Q: What does LDA give for Be$_{4}$Ni$_{5}$Si$_{2}$ in Immm?
A: The elastic shear modulus is 100 GPa and the elastic modulus (E) is 256 GPa.

Q: What does r2SCAN+U give for Ni$_{3}$GeV$_{4}$O$_{16}$ in P2/m?
A: The elastic shear modulus is 46 GPa and the elastic modulus (E) is 120 GPa.

Q: What does r²SCAN give for LuAgSe2 in Pnma?
A: The elastic shear modulus is 26 GPa and the elastic modulus (E) is 68 GPa.

Task: estimate the r2SCAN+D4 result for Ge$_{2}$Te$_{3}$ in R$\bar{3}$m.
Answer: elastic shear modulus 7 GPa and elastic modulus (E) 19 GPa

Q: What does r2SCAN+rVV10 give for CuThCsPo$_{3}$ in P2$_{1}$/m?
A: The elastic shear modulus is 12 GPa and the elastic modulus (E) is 29 GPa.

As measured, SrO (Fm-3m) has a shear modulus of 59 GPa (cubic, 293 K, polycrystal average from single-crystal data) and a Young's modulus of 142.3 GPa (300 K, Hill average of single-crystal elastic constants).
Task: estimate the r²SCAN result for B1 strontium oxide.
Answer: elastic shear modulus 60 GPa and elastic modulus (E) 148 GPa

Task: estimate the r²SCAN result for Nd8O9Se3 in P21/m.
Answer: elastic shear modulus 49 GPa and elastic modulus (E) 120 GPa

Q: What does r²SCAN give for In$_{3}$Y$_{2}$LaO$_{9}$ in P6$_{3}$cm?
A: The elastic shear modulus is 60 GPa and the elastic modulus (E) is 159 GPa.

Task: estimate the r²SCAN result for Sn$_{3}$Pt$_{2}$Mg in P4$_{2}$/mcm.
Answer: elastic shear modulus 36 GPa and elastic modulus (E) 98 GPa

Task: estimate the r²SCAN result for Al$_{3}$ZnIr$_{4}$ in Pmmm.
Answer: elastic shear modulus 133 GPa and elastic modulus (E) 339 GPa

Task: estimate the r²SCAN result for Al$_{6}$PtPd$_{2}$ in P3m1.
Answer: elastic shear modulus 53 GPa and elastic modulus (E) 138 GPa

Q: What does r2SCAN+rVV10 give for HgIn2GeN4 in I-42m?
A: The elastic shear modulus is 60 GPa and the elastic modulus (E) is 158 GPa.

Task: estimate the r2SCAN+rVV10 result for Cd$_{13}$Tl$_{2}$Te$_{16}$ in P$\bar{4}$m2.
Answer: elastic shear modulus 13 GPa and elastic modulus (E) 35 GPa

Q: What does r2SCAN+rVV10 give for AlMgSbTe in Pc?
A: The elastic shear modulus is 20 GPa and the elastic modulus (E) is 53 GPa.

Q: What does r2SCAN+U give for Mg6ThO8 in P4/nmm?
A: The elastic shear modulus is 101 GPa and the elastic modulus (E) is 250 GPa.

Task: estimate the r²SCAN result for Al$_{16}$Pd$_{7}$Hf$_{6}$ in Fm$\bar{3}$m.
Answer: elastic shear modulus 89 GPa and elastic modulus (E) 222 GPa

Q: What does r²SCAN give for NdNaS$_{2}$ in R$\bar{3}$m?
A: The elastic shear modulus is 29 GPa and the elastic modulus (E) is 72 GPa.

Task: estimate the r²SCAN result for SnMgGd in I4/mmm.
Answer: elastic shear modulus 39 GPa and elastic modulus (E) 97 GPa

Q: What does r2SCAN+rVV10 give for Al$_{5}$BeMg$_{9}$Cu$_{4}$LiTe$_{20}$ in I$\bar{4}$?
A: The elastic shear modulus is 18 GPa and the elastic modulus (E) is 48 GPa.

Q: What does r²SCAN give for Li7ZnP in P3m1?
A: The elastic shear modulus is 24 GPa and the elastic modulus (E) is 57 GPa.

Q: What does PBEsol give for ZrSc$_{2}$Te$_{4}$ in P2$_{1}$/m?
A: The elastic shear modulus is 32 GPa and the elastic modulus (E) is 79 GPa.

Task: estimate the r2SCAN+rVV10 result for AgCuZnSiS4 in I-4.
Answer: elastic shear modulus 27 GPa and elastic modulus (E) 73 GPa

Q: What does r²SCAN give for TiNbMn2Si2 in Pmn21?
A: The elastic shear modulus is 98 GPa and the elastic modulus (E) is 240 GPa.

Q: What does r²SCAN give for PdIr$_{5}$Ta$_{2}$ in P4/mmm?
A: The elastic shear modulus is 196 GPa and the elastic modulus (E) is 491 GPa.